Simulation summary

| Formula | System | Functional | Remark | E<sub>t</sub> − E<sub>v</sub> (-1/-2), a-In<sub>2</sub>O<sub>3</sub> [eV] |
|---|---|---|---|---|
| interstitial O near the a-HfO<sub>2</sub>/a-In<sub>2</sub>O<sub>3</sub> interface | on the a-HfO<sub>2</sub> side, 3.1 Å from interface 1, bonds to Hf: 3 at charge 0, 3 at charge -2 | r2SCAN | one site in one model; a metastable level in HSE06; includes a wider rearrangement of the stack; the defect moves or rebonds away from this site; not converged with the cell's size; its depth differs with its charge; the same calculation in HSE06 missed its lab check | 0.13 |